Compound & Symmetry & Case & Functional & Remark & Result & expt. \\
\hline
M'-YTaO4 & P2/c & at 5 GPa & BLYP & - & electron effective mass 1.82 electron masses & - \\
C5Si3 & P3m1 & - & PET-OMAD-S (machine-learned potential) & - & volume 9.2 Å³ per atom & - \\
ordered Sn0.5Si0.5O2 & P2_1/c & - & vdW-DF-cx & - & calculated band gap 1.56 eV & - \\
β-SnSe & - & - & MACE-MPA-0 (machine-learned potential) & doubtful: it includes the strain energy of another functional's geometry & formation energy -0.43 eV per atom & formation enthalpy = -94.5 kJ/mol (β, 298 K) \\